{"compound": "isolated neutral Fe–I atom pair", "system": "pair energy minus the sum of the isolated-atom energies, lowest state found", "method": "scalar-relativistic Hartree-Fock", "remark": "not checked against measurements", "E_int at R = 2.2 Å [eV]": -0.919}
{"compound": "isolated neutral F–Pb atom pair", "system": "pair energy minus the sum of the isolated-atom energies, lowest state found", "method": "scalar-relativistic PBE0", "remark": "not checked against measurements", "E_int at R = 0.6 Å [eV]": 644.1, "E_int at R = 0.7 Å [eV]": 376.2, "E_int at R = 0.8 Å [eV]": 228.3}
{"compound": "isolated neutral Ni–Au atom pair", "system": "pair energy minus the sum of the isolated-atom energies, lowest state found", "method": "scalar-relativistic LDA", "remark": "not checked against measurements", "E_int at R = 1.4 Å [eV]": 22.87, "E_int at R = 1.5 Å [eV]": 12.94, "E_int at R = 1.6 Å [eV]": 6.566, "E_int at R = 1.8 Å [eV]": -0.051, "E_int at R = 2 Å [eV]": -2.504, "E_int at R = 2.2 Å [eV]": -3.174}
{"compound": "isolated neutral He–Sn atom pair", "system": "pair energy minus the sum of the isolated-atom energies, lowest state found", "method": "scalar-relativistic LDA", "remark": "not checked against measurements", "E_int at R = 0.8 Å [eV]": 54.35, "E_int at R = 0.9 Å [eV]": 34.48, "E_int at R = 1 Å [eV]": 21.88, "E_int at R = 1.1 Å [eV]": 13.92, "E_int at R = 1.2 Å [eV]": 8.880, "E_int at R = 1.3 Å [eV]": 5.682}
{"compound": "isolated neutral H–Cd atom pair", "system": "pair energy minus the sum of the isolated-atom energies, lowest state found", "method": "scalar-relativistic LDA", "remark": "not checked against measurements", "E_int at R = 0.25 Å [eV]": 632.7, "E_int at R = 0.3 Å [eV]": 431.2, "E_int at R = 0.35 Å [eV]": 300.1, "E_int at R = 0.4 Å [eV]": 212.0, "E_int at R = 0.45 Å [eV]": 152.0, "E_int at R = 0.5 Å [eV]": 110.7}
{"compound": "an isolated pair of neutral Rb and Pd atoms", "system": "lowest electronic state found, relative to the separate atoms", "method": "scalar-relativistic CCSD(T)", "remark": "not checked against measurements", "E_int at R = 1 Å [eV]": 192.1, "E_int at R = 1.1 Å [eV]": 119.3, "E_int at R = 1.2 Å [eV]": 75.18, "E_int at R = 1.3 Å [eV]": 47.68, "E_int at R = 1.4 Å [eV]": 30.13, "E_int at R = 1.5 Å [eV]": 18.78}
{"compound": "isolated neutral K–Zn atom pair", "system": "pair energy minus the sum of the isolated-atom energies, lowest state found", "method": "scalar-relativistic Hartree-Fock", "remark": "not checked against measurements", "E_int at R = 1.8 Å [eV]": 6.963, "E_int at R = 2 Å [eV]": 4.448, "E_int at R = 2.2 Å [eV]": 2.866, "E_int at R = 2.4 Å [eV]": 1.847, "E_int at R = 2.6 Å [eV]": 1.181, "E_int at R = 2.8 Å [eV]": 0.749}
{"compound": "isolated neutral K–Ca atom pair", "system": "pair energy minus the sum of the isolated-atom energies, lowest state found", "method": "scalar-relativistic PBE0", "remark": "not checked against measurements", "E_int at R = 1.8 Å [eV]": 7.784, "E_int at R = 2 Å [eV]": 4.636, "E_int at R = 2.2 Å [eV]": 2.974, "E_int at R = 2.4 Å [eV]": 2.025, "E_int at R = 2.6 Å [eV]": 1.411, "E_int at R = 2.8 Å [eV]": 0.985}
{"compound": "isolated neutral Ne–In atom pair", "system": "pair energy minus the sum of the isolated-atom energies, lowest state found", "method": "scalar-relativistic MP2", "remark": "not checked against measurements", "E_int at R = 1.1 Å [eV]": 56.14, "E_int at R = 1.2 Å [eV]": 35.46, "E_int at R = 1.3 Å [eV]": 22.54, "E_int at R = 1.4 Å [eV]": 14.49, "E_int at R = 1.5 Å [eV]": 9.461, "E_int at R = 1.6 Å [eV]": 6.280}
{"compound": "single gas-phase pair of neutral He atoms", "system": "pair energy minus the sum of the isolated-atom energies, lowest state found", "method": "scalar-relativistic PBE0", "remark": "the same calculation in r2SCAN missed its lab check on noble gases' repulsion below 80 eV", "E_int at R = 2 Å [eV]": 0.047, "E_int at R = 2.2 Å [eV]": 0.015}
{"compound": "isolated neutral Ar–Zn atom pair", "system": "pair energy minus the sum of the isolated-atom energies, lowest state found", "method": "scalar-relativistic Hartree-Fock", "remark": "not checked against measurements", "E_int at R = 0.2 Å [eV]": 10139.0, "E_int at R = 0.25 Å [eV]": 6271.9, "E_int at R = 0.3 Å [eV]": 4035.1, "E_int at R = 0.35 Å [eV]": 2721.2, "E_int at R = 0.4 Å [eV]": 1921.0, "E_int at R = 0.45 Å [eV]": 1407.6}
{"compound": "isolated neutral P–Zr atom pair", "system": "pair energy minus the sum of the isolated-atom energies, lowest state found", "method": "scalar-relativistic ωB97M-V", "remark": "not checked against measurements", "E_int at R = 1.1 Å [eV]": 72.64, "E_int at R = 1.2 Å [eV]": 46.30, "E_int at R = 1.3 Å [eV]": 29.48, "E_int at R = 1.4 Å [eV]": 18.32, "E_int at R = 1.5 Å [eV]": 10.48, "E_int at R = 1.6 Å [eV]": 5.145}
{"compound": "isolated neutral Cr–Mn atom pair", "system": "pair energy minus the sum of the isolated-atom energies, lowest state found", "method": "scalar-relativistic Hartree-Fock", "remark": "not checked against measurements", "E_int at R = 0.2 Å [eV]": 11095.4, "E_int at R = 0.25 Å [eV]": 6762.5, "E_int at R = 0.3 Å [eV]": 4323.6, "E_int at R = 0.35 Å [eV]": 2908.3, "E_int at R = 0.4 Å [eV]": 2053.4, "E_int at R = 0.45 Å [eV]": 1500.3}
{"compound": "isolated neutral Ca–Rb atom pair", "system": "pair energy minus the sum of the isolated-atom energies, lowest state found", "method": "scalar-relativistic ωB97M-V", "remark": "not checked against measurements", "E_int at R = 2 Å [eV]": 6.384, "E_int at R = 2.2 Å [eV]": 3.966, "E_int at R = 2.4 Å [eV]": 2.674, "E_int at R = 2.6 Å [eV]": 1.927, "E_int at R = 2.8 Å [eV]": 1.443, "E_int at R = 3 Å [eV]": 0.956}
{"compound": "an isolated pair of neutral Li and Br atoms", "system": "lowest electronic state found, relative to the separate atoms", "method": "scalar-relativistic CCSD(T)", "remark": "not checked against measurements", "E_int at R = 1.6 Å [eV]": -1.539, "E_int at R = 1.8 Å [eV]": -3.432}
{"compound": "an isolated pair of neutral Nb and Au atoms", "system": "lowest electronic state found, relative to the separate atoms", "method": "scalar-relativistic Hartree-Fock", "remark": "not checked against measurements", "E_int at R = 0.8 Å [eV]": 698.1, "E_int at R = 0.9 Å [eV]": 420.2, "E_int at R = 1 Å [eV]": 258.3, "E_int at R = 1.1 Å [eV]": 161.9, "E_int at R = 1.2 Å [eV]": 103.3, "E_int at R = 1.3 Å [eV]": 66.87}